Computed values

orthorhombic LaYPt2 [Amm2], (010) face, 5.7 Å thick layer by HISS → density of states within about 0.2 eV of the Fermi level 0.667 states/eV per atom
MnCo4Ni4, (100) film, about 11 Å thick (on the ordered crystal's own axes) by r²SCAN → density of states within about 0.2 eV of the Fermi level 0.898 states/eV per atom, spin polarisation near the Fermi level -74.24 %, largest spin moment on one atom 3.567 μB
monoclinic PtSe4 [P21/c] by TM → density of states within about 0.2 eV of the Fermi level 0.291 states/eV per atom
Fe4CoPdNi2 [I4mm], (100) surface, 7.2 Å film by GGA-PBEsol → density of states within about 0.2 eV of the Fermi level 1.021 states/eV per atom, spin polarisation near the Fermi level -61.52 %, largest spin moment on one atom 2.969 μB
orthorhombic UMoC2 [Pnma], (001) face, 5.5 Å thick layer by GGA-PBEsol → density of states within about 0.2 eV of the Fermi level 1.195 states/eV per atom
tetragonal CaGa2Al2 [P4/nmm], (100) face, 4.3 Å thick layer by GGA-PBEsol (remark: doubtful) → density of states within about 0.2 eV of the Fermi level 0.383 states/eV per atom
SrCuGe [I41md], (110) surface, 6.1 Å film by GGA-PBEsol → density of states within about 0.2 eV of the Fermi level 0.773 states/eV per atom
rhombohedral Sb3Te2 [R-3m], (11-20) face, 10.5 Å thick layer by HSE06 → density of states within about 0.2 eV of the Fermi level 0.292 states/eV per atom
CaPdCuGa [R3m], (11-20) surface, 4.3 Å film by HSE06 → density of states within about 0.2 eV of the Fermi level 0.225 states/eV per atom
PtAg, thin (10-11)-oriented layer, ~9 Å slab cut parallel to the {20-21} planes of the hexagonal parent structure by BEEF-vdW → density of states within about 0.2 eV of the Fermi level 0.824 states/eV per atom
monoclinic Zr5TiC6 [C2/m], (100) face, 13.8 Å thick layer by HSE06 → density of states within about 0.2 eV of the Fermi level 0.101 states/eV per atom
tetragonal MnFe2Ni [I4/mmm], (100) face, 3.5 Å thick layer by HSE06 → density of states within about 0.2 eV of the Fermi level 0.371 states/eV per atom, spin polarisation near the Fermi level -33.22 %, largest spin moment on one atom 4.179 μB
tetragonal TaRhAl2 [P4/mmm], (110) face, 8.3 Å thick layer by r²SCAN → density of states within about 0.2 eV of the Fermi level 0.518 states/eV per atom
YIrGe [Pnma], (110) surface, 3.6 Å film by HSE06 → density of states within about 0.2 eV of the Fermi level 0.302 states/eV per atom
TaSn, thin (001)-oriented layer, approx. thickness 11 Å, Pb instead of the outermost Sn by LDA → density of states within about 0.2 eV of the Fermi level 0.460 states/eV per atom
Ni2CuIn [I-4m2], (100) surface, 3.7 Å film by GGA-PBEsol → density of states within about 0.2 eV of the Fermi level 1.158 states/eV per atom
tetragonal MgScNi [P4/mmm], (101) face, 9.1 Å thick layer by vdW-DF2 → density of states within about 0.2 eV of the Fermi level 0.814 states/eV per atom
monoclinic Ti4Mo3 [Cm], (010) face, 6.3 Å thick layer by r²SCAN → density of states within about 0.2 eV of the Fermi level 1.358 states/eV per atom
orthorhombic ZrMnGe [Pnma], (010) face, 3.7 Å thick layer by r²SCAN → density of states within about 0.2 eV of the Fermi level 0.557 states/eV per atom, spin polarisation near the Fermi level -49.11 %, largest spin moment on one atom 3.775 μB
cubic MgLaCuZn [F-43m], (110) face, 12.2 Å thick layer by HSE06 → density of states within about 0.2 eV of the Fermi level 0.462 states/eV per atom
tetragonal Fe3Pd5 [P4/mmm], (110) face, 7.6 Å thick layer by HSE06 → density of states within about 0.2 eV of the Fermi level 0.334 states/eV per atom, spin polarisation near the Fermi level -36.83 %, largest spin moment on one atom 3.539 μB
monoclinic W6Mo [C2/m], (100) face, 9.0 Å thick layer by r²SCAN → density of states within about 0.2 eV of the Fermi level 0.633 states/eV per atom
Al5S8 [F-43m], (001) surface, 9.8 Å film by r2SCAN+D3(BJ)-ATM → density of states within about 0.2 eV of the Fermi level 0.268 states/eV per atom
tetragonal Zr2AuAl2 [P4/mbm] by r2SCAN+SOC → density of states within about 0.2 eV of the Fermi level 0.318 states/eV per atom
cubic NbW2Mo [F-43m], (110) face, 4.5 Å thick layer by GGA-PBEsol (remark: doubtful) → density of states within about 0.2 eV of the Fermi level 0.935 states/eV per atom
Mg3PtPd2Ga3 [P-62m] by r²SCAN (remark: doubtful) → density of states within about 0.2 eV of the Fermi level 0.271 states/eV per atom
Ta3W4Cr [P4/mmm], (110) surface, 11.1 Å film by r²SCAN → density of states within about 0.2 eV of the Fermi level 0.680 states/eV per atom
PtNi2, thin (010)-oriented layer, approx. thickness 11 Å, Fe instead of the outermost Ni by HISS → density of states within about 0.2 eV of the Fermi level 0.334 states/eV per atom, spin polarisation near the Fermi level -24.34 %, largest spin moment on one atom 3.635 μB
Fe2Co3Ni2 [C2/m], (100) surface, 11.5 Å film by r²SCAN → density of states within about 0.2 eV of the Fermi level 0.702 states/eV per atom, spin polarisation near the Fermi level -56.72 %, largest spin moment on one atom 3.231 μB
orthorhombic NbPtSi [Pnma], (010) face, 9.5 Å thick layer by HISS → density of states within about 0.2 eV of the Fermi level 0.460 states/eV per atom
hexagonal CrRu3 [P-6m2] by OFR2 → density of states within about 0.2 eV of the Fermi level 0.983 states/eV per atom, mean Fermi velocity 4.342 10⁵ m/s
Ta2Co3Cu3 [Cm], (010) surface, 7.2 Å film by GGA-PBEsol → density of states within about 0.2 eV of the Fermi level 0.965 states/eV per atom, spin polarisation near the Fermi level -11.81 %, largest spin moment on one atom 1.102 μB